Simulation summary

At the DFT (PBEsol) level, trigonal Cs2O3Te [P321] shows a bulk modulus of 20 GPa.

At the PET-OMat-S (machine-learned potential) level, cubic FeSnY3 [Pm-3m] shows a longitudinal speed of sound in a polycrystal of 3.897 km/s, a transverse speed of sound in a polycrystal of 2.006 km/s and an elastic Debye temperature of 223.9 K.

According to BEEF-vdW, tetragonal Hf5W4 [I4/mmm] (remark: doubtful: it includes the strain energy of another functional's geometry) has an energy of formation of 0.1 eV/atom.

According to PET-OMat-S (machine-learned potential), orthorhombic Cu3Mo2Pt6W [Cmmm] ((001) plane strained biaxially by +2%) has an energy relative to the unstrained cell of 9.293 meV/atom and a mean in-plane stress, positive in tension of 5.252 GPa.

At the DFT (PBEsol) level, orthorhombic Al2Lu4PdPt [Pmm2] shows a density of states within about 0.2 eV of the Fermi level of 0.838 states/eV per atom.

According to DFT (r2SCAN), monoclinic AlPRb [C2/m] (-0.8% axial strain in the [010] direction) has a mean electron mass of 0.48 m_e.

At the r²SCAN+D3(BJ) level, cubic Br4Si [I-43m] shows a median energy of the optical transitions of 9.411 eV.

According to DFT (PBEsol), trigonal AgBi8Cu3Pt4 [P-3m1] has a density of states within about 0.4 eV of the Fermi level of 0.405 states/eV per atom.

According to DFT (r2SCAN), tetragonal N3Ti2Y [I4/mmm] ((001) plane strained biaxially by -1%) has a calculated band gap of 0.0 eV.

At the AM05 level, A15 Cr3Ge (-1% axial strain in the [111] direction) shows a density of states within about 0.2 eV of the Fermi level of 0.742 states/eV per atom, an energy relative to the unstrained cell of 1.302 meV/atom and a uniaxial stress, positive in tension of -3.567 GPa.

According to r²SCAN+D3(BJ), monoclinic ordered SnS0.5Se1.5 [Cm] (at the lattice parameters of Ge2SSe3) has a mean distance to the nearest neighbour of 2.465 Å and a mean distance from the Sn site to its 4 nearest neighbours of 2.495 Å.

According to DFT (PBEsol), trigonal MgSe6Zn5 [P3m1] has a hole mass (harmonic mean over directions) of 0.288 m_e, a shear modulus (Hill average) of 25.09 GPa, a Young's modulus (Hill average) of 66.30 GPa, an elastic constant C11 of 98.75 GPa and an elastic constant C12 of 47.62 GPa.

At the DFT (PBEsol) level, monoclinic Ag3InO8P2 [C2/m] ((001) plane strained biaxially by +3%) shows a mean electron mass of 0.43 m_e.

According to DFT (PBEsol), rhombohedral Li2Lu2PbPd2Si [R3m] has a hole mass (harmonic mean over directions) of 0.228 m_e, a shear modulus (Hill average) of 44.76 GPa, a Young's modulus (Hill average) of 116.3 GPa, an elastic constant C11 of 171.0 GPa and an elastic constant C12 of 68.27 GPa.

At the hybrid DFT (HSE06) level, orthorhombic BaBi2S4 [Cmcm] shows a calculated smallest direct gap of 1.514 eV and a median energy of the optical transitions of 4.074 eV.

At the DFT (PBEsol) level, trigonal Hg3Mg3SSe5 [P3m1] shows a density of 5.643 g/cm³, a mean distance to the nearest neighbour of 2.584 Å, a lattice constant a of 4.256 Å, a lattice constant c of 20.66 Å and a mean distance from the Mg site to its 4 nearest neighbours of 2.579 Å.